Simulation summary

β-boric oxide; r2SCAN's harmonic phonons; fixed-lattice zero-point renormalisation (ZPR) of the bandgap using r2SCAN phonons: -937 meV; fixed-cell band-gap renormalisation at 300 K using r2SCAN phonons: -1011 meV